Simulation summary

Na3CoO4 (Pmn21) by r²SCAN+U → max. atomic moment 2.41 Bohr magnetons, net magnetization 0.40 T, E(lowest non-FM order) − E(FM) 2 meV per magnetic atom
Hf2MoO7 (P21/m) by r²SCAN+rVV10 → formation energy per atom -3.0 eV/atom
CuPdTe3 (P-3m1) by r2SCAN meta-GGA → formation energy per atom -0.2 eV/atom
Te2S5 (P42/nmc) by r²SCAN+rVV10 → calculated density 4.27 g/cc, ΔE vs. competing phases 328 meV per atom, crystal binding energy relative to isolated atoms 2.58 eV/atom, density of states at the Fermi level 0.32 per eV per atom
PdCrSe3 (P2/m) by HSE06+D3 → formation energy per atom -0.6 eV/atom
LiBO2 (lithium metaborate) (P41212) by r2SCAN meta-GGA → bulk elastic modulus 166 GPa
MoF6 (molybdenum(VI) fluoride) (Pnma) by r²SCAN+U+rVV10 → bulk elastic modulus 15 GPa
Cd3Cr9TeS15 (Pm), (001) surface plane by r2SCAN meta-GGA (remark: may be polar) → E_surf 0.7 J m-2